Crystal, Functional, Remark, "Surface reaction energy ΔE, each adsorbate in its own cell [eV]"
the reaction CH3CH(CH3)NCCH3* → CH3C(CH3)NCCH3* + H* on Al-terminated θ-CuAl2(001), r2SCAN+rVV10//rev-vdW-DF2, not checked against measurements, 0.40
"splitting of cyclo[C(CH3)CH2CH2CH2CH2] into cyclo[C(CH3)CH2CH2CH2CH] and atomic hydrogen on silicon-terminated PtSi(011) (all species adsorbed, axes b < a < c)", RPBE//rev-vdW-DF2, not checked against measurements, -0.32